Computed values

Y2VMnC3 (C2/m)
functional: r²SCAN
bulk modulus B_0: 126 GPa

Cu2In2O5 (Pna21)
functional: r²SCAN
bulk modulus B_0: 145 GPa

GdRuO3 perovskite
functional: r²SCAN
bulk modulus B_0: 203 GPa

Se2S (C2)
functional: r2SCAN+rVV10
bulk modulus B_0: 19 GPa

V9TlSn2 (P-3c1)
functional: r²SCAN
bulk modulus B_0: 114 GPa

MgCoO3 (Fddd)
functional: r2SCAN+U
bulk modulus B_0: 142 GPa

Ag5HgIn2 (Amm2)
functional: r2SCAN+rVV10
bulk modulus B_0: 92 GPa

RbBH4 (P42/nmc)
functional: r²SCAN
bulk modulus B_0: 15 GPa
measured: RbBH4 (Fm-3m): bulk modulus = 14.5 GPa

Ga2Mo4O9 (P-3c1)
functional: r2SCAN+U
bulk modulus B_0: 209 GPa

KTlBiF6 (P3)
functional: r²SCAN
bulk modulus B_0: 46 GPa

TiCrAs (P-62m)
functional: r²SCAN
bulk modulus B_0: 116 GPa

CdPo (Pnnm)
functional: r²SCAN
bulk modulus B_0: 19 GPa